A Cl atom (bonded to Ta; Cl-Ta 2.26 Å; one of 2 alike) of intact adsorbed TaCl5 on amorphous Al2O3 with 7.2 F per nm² (coverage 0.90 per nm²) was studied in PBEsol ΔSCF on r2SCAN+rVV10 geometries (remark: not checked against measurements; one small patch, and a learned potential made the glass; the surface is metastable, as it has a lower form; a bond of the surface opens), where its core-level Cl 2p3/2 binding-energy shift (relative to Cl bonded to Ta in gaseous TaCl5, a mean over 5 such atoms) equals -0.40 eV.